Calculated properties

Formula & Symmetry & Case & Functional & Result \\
\hline
CdZn4S5 & R3m & +2.4% biaxial strain in the (0001) plane & PBEsol & volume 20.9 Å³ per atom \\
YLu2ScO6 & R3 & -1% biaxial strain in the (11-20) plane & PBEsol & energy relative to the unstrained cell 2.378 meV/atom; mean in-plane stress, positive in tension -2.468 GPa \\
Au₇Ag₃Sn₂Bi₃ & No. 156 & external pressure of 6 GPa & TPSS & density of states within about 0.4 eV of the Fermi level 0.338 states/eV per atom \\
LiPb₂ReO₆ & No. 225 & - & PBEsol & hole mass (harmonic mean over directions) 0.449 m_e \\